Simulation summary

With optB88-vdW//rev-vdW-DF2, we obtain for PO adsorbed on Si-terminated NbSi2(10-12) (remark: the same calculation in rev-vdW-DF2 missed its lab check; some starts fell apart, so it may be short-lived) a formation energy (against H2O(g), PH3(g) and H2(g)) of -1.38 eV.
Calculations on one N atom replacing one O atom in amorphous In-Ga-Zn oxide (In:Ga:Zn atomic ratio 3:2:1) (O site, original bond lengths 1.84 Å (Ga), 2.08 Å (In), 2.11 Å (In), Fermi energy at the CBM, relative to ½N2 and ½O2) with DFT-HSE06 (remark: a learned potential made the glass; not checked against measurements, and a related check on crystals missed; one site in one model) yield a formation energy (charge +1) of 5.13 eV and a formation energy (charge -1) of 4.41 eV.
Calculations on adsorbed SiICH3 on silicon-terminated MoSi2(10-11) (hexagonal polymorph) with r2SCAN+rVV10//rev-vdW-DF2 (remark: the same calculation in rev-vdW-DF2 missed its lab check) yield a formation energy (against CH4(g), SiH4(g), HI(g) and H2(g)) of -1.76 eV.
Calculations on an H2O impurity (one molecule, intact or as two OH) in amorphous 1:2:1 In-Ga-Zn oxide (at a site beside a void where it rests at charge 0 as two hydroxyls, with O bonded to Ga at 1.83 Å, In at 2.09 Å, and O bonded to In at 2.13 Å, In at 2.28 Å, Fermi level at the conduction band minimum, against water vapour) with DD-PBE0 (remark: a learned potential made the glass; not checked against measurements, and a related check on crystals missed; without dispersion; one site in one model) yield a formation energy (charge 0) of -0.98 eV.